Calculated properties

At the HSE06+D3(BJ) level, LuH₂Br (R3̄m) shows a volume of 14.1 Å³/atom.

According to r2SCAN, copper germanium sulphide (Cu₂GeS₃) (Imm2) (under uniaxial strain of +2.4% in the [001] direction) has a longest distance from Cu to its first shell of neighbours of 2.306 Å and a mean transverse strain of -0.898 %.

According to r2SCAN, CaMgZn₂Ga (I4̄m2) has a lowest optical phonon at the zone centre (negative if imaginary) of 99.78 cm⁻¹.

At the PBEsol level, Sr₂RhAuN (P4/mmm) (remark: without LO-TO splitting) shows a highest zone-center phonon frequency of 793 cm-1.

At the r2SCAN level, ordered Mg₀.₅Zn₀.₅O (Cmmm) (+0.75% (001) biaxial strain) shows a volume of 12.4 Å³/atom.

According to r²SCAN-L, CuSnS3 (R-3) (-2.25% uniaxial strain along [0001]) has a computed band gap of 0.00 eV.

At the WC level, Ti2PtRuSi2 (Pmn21) shows a computed band gap of 0.00 eV.

According to r2SCAN, MgTiIrAl (F4̄3m) (+0.8% (001) biaxial strain) has an energy relative to the unstrained cell of 1.023 meV/atom and a mean in-plane stress, positive in tension of 1.479 GPa.

At the MS0 level, SnSi2Ge3 (P3m1) (-0.5% biaxial strain in the (0001) plane) shows a volume of 23.4 Å³/atom.

According to PBEsol, Hf₃CN (R3m) has a phonon-limited resistivity at 300 K of 80.6 μΩ cm.

At the r²SCAN+SOC level, Ti8PbGe3 (Imm2) shows a density of states within about 0.4 eV of the Fermi level of 0.743 states/eV per atom.

According to r2SCAN, Li₂CuGaF₆ (C2/m) has a mean electronic relative permittivity of 2.271 and a long-wavelength refractive index (mean over directions) of 1.507.